First-principles data

At the DFT-r2SCAN level, a Zn atom (bonded to 4 O; to 5 O without the defect; 3.96 Å from the defect) at an O vacancy holding one H (charge +1; as H on metal; the missing O was bonded to 1 In and 2 Ga; nearest metals Ga at 1.5 Å, Ga at 2.0 Å, In at 2.5 Å, In at 3.2 Å and Ga at 3.6 Å) in amorphous InGaZnO4 (cooled at 3 K/ps) (remark: such values missed their lab check; a learned potential made the glass; includes a lasting rearrangement of the glass) shows a quadrupole coupling C_Q of ⁶⁷Zn of -25.8 MHz and a field-gradient asymmetry η of 0.75.